DFT results

Formula, Symmetry, Case, lab value, Functional, Remark, Result
Ga₂Ca₃As₄, "C2/c, no. 15", -, -, r2SCAN+SOC, -, hole mass (harmonic mean over directions) 0.234 m_e
Fe4HfSi3, P4/mmm, -1% biaxial strain in the (001) plane, -, HSE06, -, lowest optical phonon at the zone centre (negative if imaginary) 180.0 cm⁻¹
Rh₂FeHf₃, "P4/mmm, no. 123", -, -, PBEsol, without LO-TO splitting, highest zone-center phonon frequency 206 cm-1
AlLaSe₂, "P2₁, no. 4", -, -, PET-MAD-S 1.6 (machine-learned potential), -, volume 25.4 Å³/atom
HfSb₂, "P4/nmm, no. 129", -, -, PBEsol, without LO-TO splitting, highest zone-center phonon frequency 206 cm-1
LN-type TiZnO₃, -, -, TiZnO3 (R-3): band gap = 3.1 eV, TASK, -, computed smallest direct gap 3.735 eV
Sn₃Te₂I₂, "C2/m, no. 12", -, -, SCAN+rVV10, -, computed smallest direct gap 0.683 eV
Y2AlSi2, Immm, +0.5% biaxial strain in the (001) plane, -, HSE06, -, "density of states within about 0.2 eV of the Fermi level 0.386 states/eV per atom; energy relative to the unstrained cell 0.585 meV/atom; mean in-plane stress, positive in tension 0.851 GPa"